Simulation summary

Formula; Symmetry; Functional; Result
GaCoTa; P-62m, #189; DFT (r2SCAN); "magnetisation 0.28 T; spin polarisation at Fermi level 10 %"
Li2BaTiS4; I-42m; DFT (r2SCAN); formation energy -1.77 eV/atom
CaLiOCl; P63mc, #186; DFT (r2SCAN); electron effective mass 0.48 m_e
Tl2CaSe2O6; C2/m, #12; r2SCAN+rVV10 shifted to the HSE06 gap; "onset of direct absorption at 1 per μm 3.77 eV; computed onset above band gap 0.45 eV; onset of direct absorption at 10 per μm 4.48 eV; direct absorption at 589 nm 0.00 per μm; efficiency of an ideal solar cell 0.5 μm thick by direct absorption 0.4 %"
Sn5Ca4Ge2; P2/m, #10; DFT (r2SCAN); "unscreened plasma energy of free electrons 3.84 eV; least unscreened plasma energy over polarisations 3.65 eV; lowest plasmon 13.02 eV; plasmonic quality −ε1/ε2 at 633 nm 0.47; sunlight absorbed by an opaque piece 40 %; daylight through a 10 nm film 30 %"
AlGaBaS4; P4/nbm, #125; r2SCAN+rVV10 shifted to the HSE06 gap; "onset of direct absorption at 1 per μm 4.46 eV; computed onset above band gap 0.64 eV; onset of direct absorption at 10 per μm 4.82 eV; direct absorption at 589 nm 0.00 per μm; efficiency of an ideal solar cell 0.5 μm thick by direct absorption 0.0 %"
UK2GeO6; P42/m, #84; DFT (r2SCAN); bulk modulus 64 GPa
AuCuNa4As2; C2/m, #12; r2SCAN + SOC; "valence spin splitting 0.00 meV; valence spin splitting coefficient α 0.00 eV Å; conduction spin splitting 0.00 meV; conduction spin splitting coefficient α 0.00 eV Å"